Calculated properties

| Crystal | Symmetry | Method | Result |
|---|---|---|---|
| Cd3Mg3S2Se4 | P3m1 | DFT-PBEsol | elastic stiffness coefficient c13 38.19 GPa; elastic stiffness coefficient c33 78.57 GPa; elastic stiffness coefficient c44 13.60 GPa; Poisson's ratio (Hill) 0.366; longitudinal acoustic velocity (polycrystalline average) 4.150 km/s; polycrystalline shear wave velocity 1.908 km/s |
| MgAg2Te2 | P-3m1 | DFT (LDA) | elastic stiffness coefficient c13 43.40 GPa; elastic stiffness coefficient c33 107.6 GPa; elastic stiffness coefficient c44 31.43 GPa; Poisson's ratio (Hill) 0.333; longitudinal acoustic velocity (polycrystalline average) 3.674 km/s; polycrystalline shear wave velocity 1.838 km/s |
| MgHfCu2 | P4/mmm | DFT-PBEsol | elastic stiffness coefficient c13 76.56 GPa; elastic stiffness coefficient c33 142.6 GPa; elastic stiffness coefficient c44 53.93 GPa; free-carrier plasma energy averaged over all directions 5.458 eV; intraband plasma frequency ωp (E ∥ ab) 5.482 eV; c-axis Drude plasma frequency 5.409 eV |
| La-Lu-Zn compound LaLu2Zn | P4mm | hybrid DFT (HSE06) | elastic stiffness coefficient c13 31.22 GPa; elastic stiffness coefficient c33 63.99 GPa; elastic stiffness coefficient c44 33.59 GPa; Poisson's ratio (Hill) 0.240; longitudinal acoustic velocity (polycrystalline average) 3.144 km/s; polycrystalline shear wave velocity 1.839 km/s |
| lanthanum scandium nitride (LaSc2N) | R-3m | hybrid DFT (HSE06) | elastic stiffness coefficient c13 20.63 GPa; elastic stiffness coefficient c33 118.9 GPa; elastic stiffness coefficient c44 8.86 GPa; Poisson's ratio (Hill) 0.342 |
| sodium barium strontium phosphide (Na2BaSrP2) | P-4m2 | N12 | elastic stiffness coefficient c13 16.59 GPa; elastic stiffness coefficient c33 63.23 GPa; elastic stiffness coefficient c44 9.42 GPa; Poisson's ratio (Hill) 0.307; longitudinal acoustic velocity (polycrystalline average) 4.068 km/s; polycrystalline shear wave velocity 2.147 km/s |
| MgZn2SeTe2 | P3m1 | DFT-PBEsol | elastic stiffness coefficient c13 29.98 GPa; elastic stiffness coefficient c33 90.24 GPa; elastic stiffness coefficient c44 13.79 GPa; Poisson's ratio (Hill) 0.329; longitudinal acoustic velocity (polycrystalline average) 3.819 km/s; polycrystalline shear wave velocity 1.930 km/s |
| lithium calcium phosphide (LiCaP) | P-62m | DFT-PBEsol | elastic stiffness coefficient c13 28.71 GPa; elastic stiffness coefficient c33 127.3 GPa; elastic stiffness coefficient c44 51.64 GPa; Poisson's ratio (Hill) 0.179; longitudinal acoustic velocity (polycrystalline average) 6.968 km/s; polycrystalline shear wave velocity 4.357 km/s |